Simulation summary

crystal  system  theory  remark  result
pristine (100) surface of TiN  reaction [C4H9S]* + Ru(EtCp)(NC4H4) → EtCp* + [C4H9S]Ru(NC4H4) (Ru(EtCp)(NC4H4) = (ethylcyclopentadienyl)(pyrrolyl)ruthenium) at a full inhibitor layer of butanethiol (bound by BuSH → C4H9S* + ½ H2; 5.6 per nm²), 1.78 nm² surface unit cell  optB88-vdW//r2SCAN+rVV10  not checked against measurements; from a constrained structure, not a true saddle; its electronic state is in doubt; the reference layer relaxed to a lower form  activation energy E$_a$ referenced to the adsorbed state 8.66 eV
methylated amorphous SiO2 (a model of SiOCH), with 2.8 Si-CH3 and 1.4 OH per nm², carrying the product of O-H* + CoCp(CO)2 → O-Co(CO)2* + CpH  reaction Co(CO)2* + H2 → CoH(CO)2* + H* (with that H on an atom that held the fragment), 1.45 nm² surface unit cell  ωB97M-V//r2SCAN+rVV10  not checked against measurements; one patch of a glass that a learned potential made; the slab may have a lower form  activation energy E$_a$ referenced to the adsorbed state 0.56 eV
amorphous HfO$_2$ with 6.7×10¹⁴ OH/cm²  reaction LaCp3 → La(C5H5)2* + C5H5* (LaCp3 = tris(cyclopentadienyl)lanthanum), 1.19 nm² surface unit cell  HSE06-D3(BJ)//r2SCAN+rVV10  r2SCAN+rVV10 missed its lab check on barriers; one patch of a glass that a learned potential made  activation energy E$_a$ referenced to the adsorbed state 0.66 eV; apparent activation energy relative to the separated reactants -1.18 eV